DFT results

At the LDA level, Ag2Cu2PCl in P4mm shows a ΔEf of 0.03 eV/atom. At the GGA-PBE level, Sn4Ge3Si3 in Imm2 shows a ΔEf of 0.12 eV/atom. According to MACE-MPA-0 (machine-learned potential), ZrTaN2 in P-6m2 has a ΔEf of -1.42 eV/atom. At the GGA-PBE level, cubic MoC in Fm-3m shows a ΔEf of 0.09 eV/atom. In experiments on MoC (phase not stated), the formation enthalpy is -2 kcal/mol (298 K).